First-principles data

non-crystalline InGaZnO₄, In atom (neighbours O at 2.07, 2.16, 2.18, 2.20 and 2.52 Å; H at 1.86 Å; nearest metal Ga at 3.01 Å; 1.86 Å from the defect) at an O vacancy holding one H (charge -1; as H on metal; the missing O was bonded to 3 In; nearest metals In at 1.9 Å, In at 2.0 Å, In at 2.2 Å, Zn at 3.0 Å and In at 3.1 Å) / r²SCAN ΔSCF (remark: not checked against measurements; a learned potential made the glass; it may ionize in a larger cell; metals trap two of the electrons, and in HSE06 such forms are almost never as stable as charge +1; without the cell's charged background, about 0.2 eV higher per unit of positive charge) / In 3d BE shift vs. mean In BE of the defect-free film: -0.07 eV
bixbyite In2O3 (space group Ia-3), C on O's site next to N on O's site, charge +3, atom: In with 3 O at 2.16 to 2.34 Å and 1 N at 2.24 Å, 1.6 Å from the defect / r²SCAN ΔSCF (remark: such values missed their lab check, which had only other elements) / In 3d XPS chemical shift vs. the equivalent site in the defect-free crystal: 0.78 eV / ΔE_B(In 3d) relative to the perfect-crystal In site average: 0.80 eV / initial-state term of ΔE_B(In 3d) (defective minus perfect crystal, same site): 1.47 eV / final-state contribution to the In 3d core-level shift relative to the same site in the perfect crystal: -0.69 eV
amorphous In-Ga-Zn-O (In:Ga:Zn = 2:2:1), In atom (with a share of the trapped electrons; neighbours O at 2.12, 2.16, 2.23, 2.29 and 2.41 Å; nearest metal In at 2.87 Å; 3.69 Å from the defect) at interstitial H (charge -1; as a hydroxyl; nearest metals Ga at 2.6 Å, In at 2.6 Å, Ga at 2.6 Å, In at 2.7 Å and Ga at 3.1 Å) / HSE06 ΔSCF on r²SCAN geometries (remark: not checked against measurements; a learned potential made the glass; it may ionize in a larger cell; metals trap two of the electrons, and in HSE06 such forms are almost never as stable as charge +1; without the cell's charged background, about 0.2 eV higher per unit of positive charge) / In 3d BE shift vs. mean In BE of the defect-free film: -0.13 eV
SiO₂ on InGaZnO₄ (both amorphous), In atom (bonded to 5 O at 1.98 to 2.24 Å; 2.9 Å from the defect's centre; 0.2 Å into the amorphous SiO2 from the interface) at an O vacancy with added H (charge +1; 0.4 Å into the amorphous SiO2 from the interface) in a stack / PBEsol ΔSCF on HSE06 geometries (remark: atoms' shifts narrowly missed their lab check; one small model of the interface; includes this model's interface dipole) / In 3d core-electron binding energy shift (ΔCEBE), zeroed at the interior average of the amorphous InGaZnO₄ film without the defect: 0.82 eV / initial-state part of ΔE_B(In 3d) w.r.t. the mean E_B of interior sites in amorphous InGaZnO₄ with the defect absent: 0.61 eV / screening contribution to the In 3d binding-energy shift with respect to the average inside the a-InGaZnO₄ without the defect: 0.21 eV
InP, P vacancy (VP), charge -1, atom: In with 3 P at 2.59 to 2.74 Å and 1 In at 3.04 Å, 2.2 Å from the defect / PBEsol ΔSCF on r²SCAN geometries (remark: such values missed their lab check, which had only other elements; one k-point can split like atoms by about 0.3 eV) / ΔBE(In 3d) vs. defect-free bulk: -0.46 eV
amorphous In-Ga-Zn-O (In:Ga:Zn = 2:1:2), nearest metal to an H on metal at an O vacancy holding two H (charge 0) / r²SCAN ΔSCF (remark: not checked against measurements; a learned potential made the glass; some sites include a lasting rearrangement of the glass) / In 3d core-level shift (CLS) averaged over 4 In sites and referenced to the mean In binding energy in the defect-free film: -0.16 eV / ΔE_B(In 3d) relative to the In average in the defect-free film (minimum of 4 In sites): -0.35 eV / In 3d core-level shift (CLS) from the mean In 3d BE of the defect-free film, maximum across the 4 sites that are In: -0.06 eV / 1σ scatter in ΔE_B(In 3d) over 4 sites where the atom is In: 0.13 eV
a-InZnO (In:Zn = 5:1), In atom (neighbours O at 2.12, 2.13, 2.16, 2.23, 2.28 and 2.28 Å; nearest metal In at 2.97 Å), sample 2, generated by quenching, no defect introduced / LAK ΔSCF on r²SCAN geometries (remark: not checked against measurements; a learned potential made the glass) / In 3d BE shift vs. mean In BE of the defect-free film: 0.00 eV
amorphous In-Ga-Zn-O (In:Ga:Zn = 1:2:1), In atom (neighbours O at 2.07, 2.08, 2.28 and 2.40 Å; H at 1.81 Å; nearest metal Ga at 3.05 Å; 1.81 Å from the defect) at an O vacancy holding one H (charge +1; as H on metal; the missing O was bonded to 3 In and 1 Ga; nearest metals In at 1.9 Å, In at 2.5 Å, In at 2.6 Å, Ga at 2.7 Å and Zn at 3.0 Å) / LAK ΔSCF on r²SCAN geometries (remark: not checked against measurements; a learned potential made the glass; includes a lasting rearrangement of the glass; without the cell's charged background, about 0.2 eV higher per unit of positive charge) / In 3d BE shift vs. mean In BE of the defect-free film: 0.23 eV